First-principles data

1. gas-phase dissociation StBu → (CH3)2CS + CH3, parent molecule: tert-butanethiyl radical: ωB97M-V//ωB97X-D3(BJ) (remark: not checked against measurements) bond dissociation energy D_0 1.35 eV
2. free pair of neutral lithium and iridium atoms, lowest electronic state found, relative to the separate atoms: scalar-relativistic r²SCAN (remark: not checked against measurements) interatomic potential at 0.4 Å 716.3 eV, interatomic potential at 0.45 Å 511.7 eV, interatomic potential at 0.5 Å 372.2 eV, interatomic potential at 0.6 Å 206.9 eV
3. orthorhombic (Pca2_1) Hf₀.₅Zr₀.₅O₂(001) ferroelectric capacitor with Ni(110) electrodes at zero bias, 8 cation planes thick, ordered alloy, fcc Ni strained to fit the film, abrupt single-domain model, polarization counted from cubic fluorite: r²SCAN+rVV10 (remark: not checked against measurements) out-of-plane electric field in the film (negative when opposite to the polarization) 3.3 MV/cm
4. dissociative electron attachment to gas-phase RuI₂(CO)₂ yielding RuI(CO)₂⁻ + I: ωB97M-V//ωB97X-D3(BJ) (remark: not checked against measurements) minimum energy thermochemically required for the reaction at 0 K -0.70 eV
5. gas-phase dissociative electron attachment e⁻ + AlMe(hfac) → Al(hfac) + CH3⁻, hfac: hexafluoroacetylacetonato: B2GP-PLYP-D3(BJ)//ωB97X-D3(BJ) (remark: not checked against measurements) minimum energy thermochemically required for the reaction at 0 K 3.00 eV
6. gaseous NF2, name: nitrogen difluoride: ωB97M-V without VV10//ωB97X-D3(BJ) molecular dipole moment 0.08 D
7. zircon-type HfSiO₄, V_O–V_O pair, charge -3, spin 1/2, about C1 symmetry, nucleus: Hf with 6 O at 2.11 to 2.68 Å and 1 Hf at 3.06 Å, 3.06 Å from the atom with the most spin: DD-PBE0 on HSE06 geometries (remark: hardly checked against measurements for such a metal; the orbital term is left out, and may be large; the isotropic part lacks core polarization) Hf-177 isotropic HFCC 99.3 MHz, ¹⁷⁷Hf anisotropic hyperfine parameter b (A∥ = a + 2b) 8.45 MHz
8. reaction Rh(C2H4)2Cp(g) + 5/4 (CH3)3CNH2(g) → Rh(s) + 51/8 C2H4(g) + 5/4 HCN(g): ωB97M(2) with measured sublimation enthalpies (remark: the same calculation in ωB97M-V missed its lab check) ΔH_rxn(298 K) 4.93 eV